DFT results

Compound; Space group; System; Functional; Remark; Result
Zr2Ni7; C2/m; (001) surface, 17.9 Å film; r2SCAN meta-GGA; -; DOS near EF (about ±0.2 eV) 0.948 states/eV per atom
orthorhombic TiGdO₃; Pnma, No. 62; (001) face, 5.3 Å film; r2SCAN meta-GGA; doubtful: the cells may be in different spin or electronic states, so their differences needn't come from the stated change; "DOS near EF (about ±0.2 eV) 0.371 states/eV per atom; spin polarisation near the Fermi level 26.06 %"
monoclinic La₅BaSb₆; C2/m, No. 12; (010) face, 6.9 Å film; HSE06 hybrid DFT; -; DOS near EF (about ±0.2 eV) 0.601 states/eV per atom
rhombohedral Sn₂AuPd₃Sb₆; R3̄, No. 148; (0001) face, 3.8 Å film; r2SCAN+SOC; -; DOS near EF (about ±0.2 eV) 0.381 states/eV per atom
CoCu3; C2/m; (010) surface, 3.7 Å film; r2SCAN meta-GGA; -; "DOS near EF (about ±0.2 eV) 0.482 states/eV per atom; spin polarisation near the Fermi level -29.42 %; largest on-site spin moment 2.023 μB"
tetragonal In₂Ir₂La; I4/mmm, No. 139; (100) face, 8.6 Å film; BEEF-vdW; -; DOS near EF (about ±0.2 eV) 0.668 states/eV per atom
monoclinic Sn₂Zn₂Sr; P2₁/m, No. 11; (010) face, 9.0 Å film; HSE06 hybrid DFT; -; DOS near EF (about ±0.2 eV) 0.242 states/eV per atom
orthorhombic YAsO; Imm2, No. 44; (100) face, 7.8 Å film; GGA-PBEsol; -; DOS near EF (about ±0.2 eV) 0.125 states/eV per atom
TaNi2P2; -; (11-20) film, about 15 Å thick (on the ordered crystal's own axes), with Pt for the outermost Ni; HSE06 hybrid DFT; -; DOS near EF (about ±0.2 eV) 0.357 states/eV per atom
triclinic Sc₅SeS₅; P1̄, No. 2; (010) face, 5.5 Å film; GGA-PBEsol; -; DOS near EF (about ±0.2 eV) 0.360 states/eV per atom
CrMoCN; P3m1; (11-20) surface, 5.6 Å film; DFT-LDA; -; DOS near EF (about ±0.2 eV) 0.649 states/eV per atom
rhombohedral Ir₂Sc₄Si; R3̄m, No. 166; (0001) face, 14.6 Å film; GGA-PBEsol; -; DOS near EF (about ±0.2 eV) 0.556 states/eV per atom
tetragonal Al₅CuCo₄; P4/mmm, No. 123; -; r2SCAN+rVV10; -; DOS near EF (about ±0.2 eV) 0.365 states/eV per atom
orthorhombic In₂BPAs₂; Imm2, No. 44; (010) face, 7.8 Å film; r2SCAN meta-GGA; -; DOS near EF (about ±0.2 eV) 0.121 states/eV per atom
Cu₂YbSi₂; -; slab model of the (100) surface, about 8 Å thick, with Au for the outermost Cu; GGA-PBEsol; doubtful; DOS near EF (about ±0.2 eV) 1.365 states/eV per atom
rhombohedral AlZn₂AgLa₄; R3̄m, No. 166; (101̄0) face, 6.1 Å film; r2SCAN meta-GGA; -; DOS near EF (about ±0.2 eV) 0.882 states/eV per atom